First-principles data

crystal, space group, case, functional, remark, result
Ti5Ir6Zn (001), Immm, film 12.3 angstroms in thickness, LDA, doubtful: it includes the strain energy of another functional's geometry, surface energy 3.1 J/m²
K4H3Cl, Cmmm, -, HISS, -, calculated widest gap near the Fermi level 5.161 eV; calculated gap between filled and empty levels 5.161 eV
B2 CoGa, Pm-3m, "Hf-for-Co substitution (Hf_Co), on 1 of 16 sublattice sites", r2SCAN, doubtful, density of states within about 0.4 eV of the Fermi level 0.357 states/eV per atom; spin polarisation near the Fermi level 24.67 %; net spin moment of the cell 6.132 μB; largest spin moment on one atom 1.130 μB
Mg7Sb, Fm-3m, "Cd-for-Mg substitution (Cd_Mg) (next to 12 Mg), on 1 of 28 sublattice sites", HSE06, doubtful: it includes the strain energy of another functional's geometry, substitution energy -0.4 eV
Li2ZnSiS2Te2, C2, -, r2SCAN, -, hole mass (harmonic mean over directions) 1.252 m_e; shear modulus (Hill average) 18.91 GPa; Young's modulus (Hill average) 48.98 GPa; highest zone-centre vibration of the computed cell 503.0 cm⁻¹; Poisson's ratio (Hill average) 0.295; longitudinal speed of sound in a polycrystal 4.149 km/s
calcium fluoride (CaF2), Fm-3m, "W-for-Ca substitution (W_Ca), on 1 of 8 sublattice sites", LDA+U, doubtful: the cell isn't fully relaxed, net spin moment of the cell 2 μB; largest spin moment on one atom 1.547 μB
bcc molybdenum, -, -, r²SCAN+SOC, -, density of states within about 0.4 eV of the Fermi level 0.629 states/eV per atom
1T-titanium disulfide, -, "Pb-for-Ti substitution (Pb_Ti), on 1 of 9 sublattice sites", rVV10, -, density of states within about 0.4 eV of the Fermi level 0.277 states/eV per atom
Sc3GeS2, P-3m1, -, r²SCAN+rVV10, -, density of states within about 0.4 eV of the Fermi level 0.390 states/eV per atom
ordered Ge0.8Sn0.1Si0.1, Cm, -, GFN1-xTB (tight binding), -, shear modulus (Hill average) 32.52 GPa; Young's modulus (Hill average) 84.51 GPa; highest zone-centre vibration of the computed cell 320.9 cm⁻¹; energy of mixing from Ge4Si and Ge4Sn in the C2/m structure 2.898 meV/atom; Poisson's ratio (Hill average) 0.299; Vickers hardness (empirical estimate) 4.911 GPa
Hf5Co2Sb, Fmmm, "neutral Sb vacancy, 32-atom cell", vdW-DF2, -, density of states within about 0.4 eV of the Fermi level 1.120 states/eV per atom
inverse Heusler Mn2CoGe, -, "Zn-for-Co substitution (Zn_Co), Zn doping level: 12.5%", PBEsol, doubtful, density of states within about 0.4 eV of the Fermi level 0.791 states/eV per atom; spin polarisation near the Fermi level 59.61 %; net spin moment of the cell 23 μB; largest spin moment on one atom 2.641 μB
Mg3HfMn2N6, C2/m, -, SevenNet-l3i5 (machine-learned potential), not the ground state, elastic Debye temperature 605.3 K
Sc3Cu3SiGe2, P31m, "Zn-for-Cu substitution (Zn_Cu), on 1 of 9 sublattice sites", r2SCAN, -, lattice constant a 6.479 Å; lattice constant c 3.949 Å; mean distance from the doped site to its 12 nearest neighbours 2.827 Å; change in volume per atom 0.622 %
VMo2S4, P-1, -, TM, -, density of states within about 0.4 eV of the Fermi level 0.449 states/eV per atom; largest spin moment on one atom 1.703 μB
Ir8Rh2Co, C2/m, "(001) surface, 5.8 Å film", PBEsol+DMFT, -, largest lasting moment of a d shell in the paramagnet 0.711 μB; largest instantaneous moment of a d shell 1.621 μB; mass enhancement of the quasiparticles 1.191
InGaF6, P-31c, "neutral In-on-Ga antisite, 48-atom cell", r²SCAN+D3(BJ), -, calculated widest gap near the Fermi level 5.440 eV; calculated gap between filled and empty levels 5.440 eV
ScPoBr, Pmmn, -, HSE06+D3, -, lattice constant a 3.981 Å; lattice constant b 5.968 Å; lattice constant c 8.004 Å; density 5.830 g/cm³; mean distance to the nearest neighbour 2.773 Å; mean spacing of the layers 8.004 Å
ZrNi2, Fd-3m, -, HSE06, -, calculated band gap 0.0 eV
NaBa4B3N6, Im-3m, "P substituting for N, 1 in 12", evGW0@PBEsol, -, calculated widest gap near the Fermi level 3.168 eV; calculated gap between filled and empty levels 3.168 eV
D022 TaAl3, I4/mmm, "Li substituting for Ta, 1 in 9", LDA, doubtful: it includes the strain energy of another functional's geometry, substitution energy 1.2 eV
Pd13Sn2, P-1, -, r2SCAN, -, density of states within about 0.4 eV of the Fermi level 0.951 states/eV per atom
PtCo3Al4, P4/mmm, -, r2SCAN, -, volume 12 Å³ per atom
Au5Ag2 (001), C2/c, film 14.9 angstroms in thickness, HSE06, -, calculated band gap 0.0 eV
Ca3MgHg4As4, P1, -, r2SCAN, -, formation energy -0.6 eV per atom
BaHgSnS4, Ama2, "Nb substituting for Sn, 1 in 4", r2SCAN, -, net spin moment of the cell 1 μB; largest spin moment on one atom 0.453 μB
ordered CdS0.75Se0.25, Pmn21, "Al-for-Cd substitution (Al_Cd) (site 1 of 3), on 1 of 16 sublattice sites", HSE06, -, calculated widest gap near the Fermi level 1.950 eV; calculated gap between filled and empty levels 0.000 eV
Ba4C4BrCl, C2, -, r2SCAN, "doubtful: the average over energy may be far from the value at the Fermi level itself, and can even change the other way", density of states within about 0.4 eV of the Fermi level 0.364 states/eV per atom
Fe2Pt3Al (010), Cmmm, film 5.8 angstroms in thickness, PBEsol, -, net magnetic moment 1.1 μB per atom
Rb2KCoH6, Fm-3m, "neutral H self-interstitial (H_i), 40-site supercell", PBEsol, -, calculated widest gap near the Fermi level 1.394 eV; calculated gap between filled and empty levels 0.000 eV
Fe3Pt2Ni, P4/mmm, -, PBEsol+DMFT, -, largest lasting moment of a d shell in the paramagnet 2.463 μB; largest instantaneous moment of a d shell 2.737 μB
Y3Cu4Si2, C2/m, "neutral Y vacancy defect (Vac_Y) (site 2 of 2), vs. pure elements, 27 atoms/cell", GAM, doubtful: it includes the strain energy of another functional's geometry, formation energy 3.7 eV